crystal & space group & system & method & result \\
\hline
MgNi3O4 & Pm-3m & - & r²SCAN & K$_{0}$ 204 GPa \\
AlScCO & P3m1 & carriers: holes & HSE06 with spin-orbit coupling where it matters, at 300 K & HSE06 density-of-states hole mass m$_{dh}$ 1.57 mₑ \\
Mg$_{2}$SeS & R3m & temperature: 300, grain: 20 & Boltzmann equation in PET-MAD, on a structure that the potential relaxed and DFT didn't & orientationally averaged lattice thermal conductivity κ$_{lat}$ with grain-boundary scattering (d = 20 nm, T = 300 K, ML potential, BTE) 5.39 W m⁻¹ K⁻¹ \\
WAuTe$_{4}$ & P2$_{1}$/m & treated as non-magnetic & r²SCAN & formation enthalpy 0.02 eV per atom \\